Calculated properties

Task: estimate the r²SCAN+rVV10 result for Cu2InAlSe3S in P1.
Answer: heat of formation -0.67 eV per atom

Q: What does r²SCAN+rVV10, against HSE06's band edges give for interstitial Na in SeTe in P1?
A: The donor energy level below the bottom of the conduction band is 0.13 eV, the acceptor ionisation energy (E_A − E_V) is 0.88 eV and the deepest defect level measured from the nearest band edge is 0.13 eV.

Task: estimate the r²SCAN+U result for CrF6In3 in Pmn21.
Answer: cell volume per atom 18.3 A^3/atom

Task: estimate the DFT-r2SCAN result for Ag2CuPSe4 in I-4.
Answer: crystallographic density D_x 5.57 g/cc, energy above the lowest-energy combination of other phases 13 meV/atom and cohesive energy of the solid 3.06 eV per atom

Q: What does DFT-r2SCAN give for La4RuAg in F-43m?
A: The crystallographic density D_x is 7.28 g/cc, the energy above the lowest-energy combination of other phases is 19 meV/atom, the cohesive energy of the solid is 4.41 eV per atom and the N(E_F) is 0.92 per eV per atom.

Q: What does the study of adsorption in HSE06 (starting from r²SCAN's structures) give for the (11-20) face of Ca4IrO6 in R-3c?
A: The E_ads(H) from HSE06 is -1.11 eV.

Q: What does DFT-HSE06 give for spinel MgS4Y2?
A: The computed electronic band gap is 2.77 eV.
Experimentally, MgS4Y2 (monoclinic) has a band gap of 2.38 eV.

Task: estimate the DFT-r2SCAN result for the (01-12) surface of Zr2N in P-3m1.
Answer: γ_surf 1.87 J m⁻²

Q: What does DFT-HSE06 give for As7Bi24RuS48 in P1?
A: The computed minimum direct band gap is 1.28 eV.

Q: What does DFT-HSE06 give for spinel cadmium indate in Fd-3m?
A: The computed minimum direct band gap is 2.62 eV, the computed electronic band gap E_g with SOC included is 2.54 eV, the crystallographic density D_x is 6.95 g/cc and the energy above the lowest-energy combination of other phases is -37 meV/atom.
In experiments on it, the density is 6.92 g/cm³ (spinel, powder).

Task: estimate the DFT-r2SCAN result for Pt8RbSr3 in R3m.
Answer: degree of elongation of the equilibrium particle shape 1, particle flatness (Wulff model) 1.226, percentage of total facet area from the dominant form in the equilibrium morphology 26 %, weighted surface energy γ̄ (Wulff shape) 1.01 J m⁻², 5 nm particle formation energy -0.613 eV per atom and Wadell sphericity of the Wulff polyhedron 0.94

Task: estimate the r²SCAN+rVV10 result for AuGeSc in P63mc.
Answer: crystallographic density D_x 9.45 g/cc, energy above the lowest-energy combination of other phases -52 meV/atom and cohesive energy of the solid 4.82 eV per atom

Q: What does DFT-r2SCAN give for Ag5Ba in P6/mmm?
A: The incompressibility is 62 GPa.

Q: What does r²SCAN+rVV10 give for the (310) face of ordered In0.5Al0.5Se in I4/mcm?
A: The γ_surf is 0.38 J m⁻².

Task: estimate the RPBE result for the (001) face of Sb2Sn4Zr3 in C2 (slab: large).
Answer: E_ad of H using RPBE 0.00 eV

Task: estimate the DFT-r2SCAN result for the (110) face of gallium arsenide (against: water).
Answer: ionization potential (semilocal DFT) 5.12 eV and electron affinity (semilocal DFT) 4.17 eV
Measurements on it find an ionisation energy of 5.47 eV ((110) face, 300 K, photoelectric threshold) and an electron affinity of 4.07 eV (single crystal, (110) face, photoelectric threshold minus gap).